Computed values

| Formula | Space group | Case | Method | Remark | Result |
|---|---|---|---|---|---|
| LaMnTiSn2 | I-4m2 | - | GGA-PBEsol | doubtful | density 7.019 g/cm³; mean distance to the nearest neighbour 2.834 Å; lattice constant a 4.293 Å; lattice constant c 12.30 Å; mean distance from the Sn site to its 5 nearest neighbours 2.735 Å |
| Pb<sub>3</sub>HgSnS<sub>5</sub> | R3m, no. 160 | - | GGA-PBEsol | doubtful: the gap is so narrow that the bands may be inverted | hole mass (harmonic mean over directions) 0.311 m_e |
| Li<sub>6</sub>PO<sub>5</sub>I | F-43m, no. 216 | +3% equibiaxial strain in (001), other strain components zero | GW (G0W0@HSE06) | - | calculated band gap 7.99 eV |
| InTeBr | C2/m | - | rev-vdW-DF2 | - | formation energy -0.62 eV per atom |
| Mn<sub>5</sub>PtPdNi<sub>3</sub> | Amm2, no. 38 | - | GGA-PBEsol | - | volume 13.0 Å³ per atom |
| HgAl<sub>2</sub>Po<sub>4</sub> | I-4, no. 82 | biaxially strained by +3% in the (001) plane | HSE | - | calculated smallest direct gap 0.802 eV; energy relative to the unstrained cell 5.975 meV/atom; mean in-plane stress, positive in tension 0.892 GPa |
| UNiP2 | P4/nmm | - | BEEF-vdW | - | net magnetic moment 0.37 μB per atom |
| TiMo | C2/m, no. 12 | - | r²SCAN | - | mean distance from the Ti site to its 14 nearest neighbours 2.934 Å |
| TiBrI<sub>2</sub> | Ama2, no. 40 | - | rVV10 | doubtful | formation energy -1.27 eV per atom |
| CoCu3 | Cmcm | spins up-up-down-down | DFT-LDA | - | net magnetic moment 0.00 μB per atom |
| Sc<sub>3</sub>CoIn<sub>2</sub> | P4/mmm, no. 123 | - | GGA-PBEsol | - | net magnetic moment 0.02 μB per atom |
| VAg3 | Pm-3m | - | GGA-PBEsol | - | formation energy 0.36 eV per atom |